Computed values

## vitreous TiO₂, reaction Ti-O + NH3 → Ti-NH2 + H-O of one molecule with one Ti-O bond, at one 1.79 Å bond picked for a low product, with the attacked Ti bonded to 5 O, and the leaving O to 2 Ti at an angle of 138° to the bond, in the product
r2SCAN+rVV10 results
remark: a learned potential made the glass; other bonds change too; the attacked bond doesn't fully break
Bader atomic charge Q of the attacked titanium centre: 2.27 e
QTAIM charge of the leaving O atom: -1.26 e
AIM charge on the nitrogen atom from the reactant molecule: -1.31 e
Bader charge on the transferred H atom: 0.66 e